Calculations on a surface Zn atom (bonded to 3 O, and to O of the adsorbate; 0.1 Å above the adsorbate-free surface's top heavy atom) beside reacted MoO2Cl2 (split into ClMoO2 (on O and Zn) and Cl (on Zn)) on pristine wurtzite ZnO(10-10) (surface concentration Γ = 0.75 nm⁻²) with HSE06 ΔSCF on r²SCAN+rVV10 geometries (remark: its lab check passed, but had no case like this; its calibration, in a metal, may not carry over; other products may be lower) yield a Zn 2p3/2 binding energy (referenced to the vacuum level of the adsorbate-free surface, calibrated to one measured line) of 1026.58 eV.